Crystal; Symmetry; Functional; Result
Fe3TaSe5; No. 2; r²SCAN+rVV10; "density 6.42 g/cm³; energy above competing phases 36 meV/atom; cohesive energy 4.60 eV/atom; states at Fermi level 0.12 per eV per atom"
NbOF; R-3; DFT-r2SCAN; volume 14 Å³ per atom
Ti2OSe2; I4/mmm; r²SCAN+rVV10; "density 4.67 g/cm³; energy above competing phases 67 meV/atom; cohesive energy 5.55 eV/atom; states at Fermi level 0.07 per eV per atom"
MnZn2Ga2P4; No. 156; r²SCAN+rVV10; formation energy -0.4 eV per atom